First-principles data

r²SCAN gives the (011) surface of NiPdSi2 (space group P21/m) (no spin) a WF of 4.76 eV. r²SCAN+rVV10 gives the (-211) surface of Na13Cd2 (space group P-1) a WF of 2.94 eV. r²SCAN predicts that a (332) slab of Nb2Si (space group I4/mcm, tetragonal) has a WF of 4.19 eV. r²SCAN predicts that the (001) surface of NdScSi (space group I4/mmm) has a WF of 2.43 eV. r²SCAN+rVV10 predicts that a (01-12) slab of Sb3Se2 (space group R-3m, rhombohedral) has a WF of 4.64 eV. r²SCAN+rVV10 predicts that a (21-30) slab of BaNiO3-type BaTiSe3 has a WF of 4.82 eV. r²SCAN gives a (11-20) slab of La3HfSb5 (space group P63/mcm, hexagonal) a WF of 3.44 eV. r²SCAN gives the (100) surface of Dy2Pd2In (space group P4/mbm) a WF of 3.91 eV. r²SCAN predicts that a (101) slab of VFe3Si2 (space group C2/m, monoclinic) has a WF of 4.64 eV. r²SCAN gives a (221) slab of L12 LiAu3 a WF of 4.42 eV. r²SCAN gives a (0001) slab of Sc2N (space group R-3m, rhombohedral) a WF of 4.30 eV. r²SCAN gives a (110) slab of VFe2AlB4 (space group Pmmm, orthorhombic) a WF of 4.75 eV. r²SCAN gives a (10-10) slab of Zr5Al3N (space group P63/mcm, hexagonal) a WF of 4.54 eV. r²SCAN predicts that a (010) slab of V13Re2 (space group P-1, triclinic) has a WF of 3.92 eV. r²SCAN predicts that the (101) surface of LuMnSi (space group Pnma) has a WF of 3.36 eV. r²SCAN predicts that the (101) surface of NdAg2Si2 (space group I4/mmm) has a WF of 2.69 eV. r²SCAN gives a (510) slab of Fe5Co4Ge (space group C2/m, monoclinic) a WF of 4.81 eV. r²SCAN gives a (001) slab of YAlC (space group Cmcm, orthorhombic) a WF of 3.51 eV. r²SCAN gives a (321) slab of Pr12MgNi6 (space group Im-3, cubic) (ISPIN = 1) a WF of 2.85 eV. r²SCAN+rVV10 predicts that the (001) surface of Ca2Ni2Cu (space group Immm) (no spin) has a WF of 2.39 eV. r²SCAN gives a (110) slab of β1-Ni3Si (ISPIN = 1) a WF of 4.78 eV. r²SCAN gives a (110) slab of Fe2Pd (space group Fd-3m, cubic) a WF of 4.17 eV. r²SCAN predicts that a (310) slab of GaTi8N4 (space group I4/m, tetragonal) has a WF of 3.78 eV. r²SCAN+rVV10 gives a (101) slab of Zr3Ag4Zn2 (space group Cccm, orthorhombic) a WF of 4.09 eV.